Sn2PtS6, sheet / GGA-PBEsol / electron affinity: 4.84 eV
HfVO4 (C2/m), (100) surface, 18.1 Å film / GGA-PBEsol / electron affinity: 4.24 eV
BeZn3Se4 (#121), (100) facet, slab thickness = 8.3 Å / HSE / electron affinity: 4.71 eV
NaBeP (#129), (101) facet, slab thickness = 13.0 Å / r²SCAN / electron affinity: 3.55 eV
Y2BiSbO8 (#65), (010) facet, slab thickness = 10.8 Å / r2SCAN+rVV10 / electron affinity: 6.42 eV
BaH2TeO2F4 (#31), (100) facet, slab thickness = 12.3 Å / GGA-PBEsol / electron affinity: 2.28 eV
ordered Sn0.5Ge0.25Si0.25 (#164), (10-10) facet, slab thickness 3.7 Å, H-passivated / r²SCAN / electron affinity: 3.86 eV
Ba2HoTaO6 (Fm-3m), (110) surface, 11.9 Å film / GGA-PBEsol (remark: doubtful: the run may have ended in a false, metastable or unconverged electronic or spin state) / electron affinity: 4.21 eV
Sn2PtS5Se, neutral S vacancy (site 3 of 5) in a sheet, supercell of 27 atoms / HSE12 (remark: doubtful) / electron affinity: 4.20 eV
4H-germanium (#194), (10-11) facet, slab thickness 10.9 Å, H-passivated / vdW-DF2 / electron affinity: 4.28 eV
Cd2CuP2O8 (P-1), (001) surface, 13.0 Å film / HISS / electron affinity: 3.52 eV
Rb2AuCuTe2, (100) surface slab, ca. 8 Å thick, in the ordered crystal's own setting / PBEsol+SOC / electron affinity: 2.28 eV
YS2 (P21/c), (001) surface, 3.9 Å film / TM / electron affinity: 3.66 eV
Cd2ZnSe3 (#156), (11-20) facet, slab thickness = 10.5 Å / GGA-PBEsol / electron affinity: 4.31 eV
UBi2O6 (#164), (11-20) facet, slab thickness = 5.8 Å / HISS / electron affinity: 2.63 eV
MgSn2As2 (R-3m), (11-20) surface, 6.1 Å film / rVV10 / electron affinity: 4.12 eV
MgHg2Te3 (#36), (100) facet, slab thickness = 20.6 Å / TM / electron affinity: 4.27 eV
K2NaBi (#194), (10-10) facet, slab thickness = 4.9 Å / r²SCAN / electron affinity: 1.50 eV
Sc2CS (P63/mmc), (11-20) surface, 3.4 Å film / r²SCAN / electron affinity: 2.71 eV
SrAuBi (P63mc), (11-20) surface, 4.8 Å film / HSE / electron affinity: 2.95 eV
perovskite barium hafnium sulfide, (001) facet, slab thickness = 3.5 Å / SG4 / electron affinity: 3.86 eV
Ba4SbBr5 (#12), (110) facet, slab thickness = 4.7 Å / HSE / electron affinity: 2.61 eV
AuAlS2 (#13), (010) facet, slab thickness = 14.1 Å / r2SCAN+rVV10 / electron affinity: 3.85 eV
ramsdellite titanium dioxide, (100) facet, slab thickness = 9.4 Å / MS2 / electron affinity: 4.97 eV; vs observed: TiO2 (phase not stated): electron affinity 4.2 eV (approximate, solar cell photoanode)